DFT (r2SCAN) gives a crystalline Ru₃Sc electrode on amorphous Al₂O₃, with 2 interfacial O atoms per nm² (remark: a learned potential made the glass) a separated-electrode WF of 3.534 eV and a work of adhesion Wad for rigid separation of 3.166 J m⁻².
DFT (r2SCAN) predicts that a W electrode on amorphous Al₂O₃ (remark: a learned potential made the glass) has a separated-electrode WF of 4.405 eV and a work of adhesion Wad for rigid separation of 2.442 J m⁻².
DFT (r2SCAN) predicts that a largely disordered Tc₃Ba electrode on amorphous Al₂O₃, with 7 interfacial O atoms per nm² (remark: a learned potential made the glass) has a separated-electrode WF of 2.452 eV.
DFT (r2SCAN) predicts that Bi on amorphous HfO2 (remark: a learned potential made the glass) has a separated-electrode WF of 4.112 eV and a work of adhesion Wad for rigid separation of 0.226 J m⁻².
DFT (r2SCAN) predicts that a crystalline RuV electrode on amorphous Al₂O₃, with 2 interfacial O atoms per nm² (remark: a learned potential made the glass) has a separated-electrode WF of 4.749 eV and a work of adhesion Wad for rigid separation of 2.425 J m⁻².
DFT (r2SCAN) gives a crystalline HfZrN₂ electrode on amorphous ZrO₂ (remark: a learned potential made the glass) a separated-electrode WF of 2.466 eV and a work of adhesion Wad for rigid separation of 2.785 J m⁻².
DFT (r2SCAN) gives a crystalline Ir₃Rh electrode on amorphous Al₂O₃, with 4.5 interfacial O atoms per nm² (remark: a learned potential made the glass) a separated-electrode WF of 6.112 eV and a work of adhesion Wad for rigid separation of 1.552 J m⁻².
DFT (r2SCAN) gives a crystalline NbTi electrode on amorphous ZrO₂, with 2 interfacial O atoms per nm² (remark: a learned potential made the glass) a separated-electrode WF of 4.239 eV and a work of adhesion Wad for rigid separation of 3.703 J m⁻².